Computed values

Task: estimate the r²SCAN result for Pd₃Cu₂In in No. 65.
Answer: ⟨V_Bader⟩(Pd) 16.5 Å^3, ⟨V_Bader⟩(Cu) 11.5 Å^3 and ⟨V_Bader⟩(In) 14.8 Å^3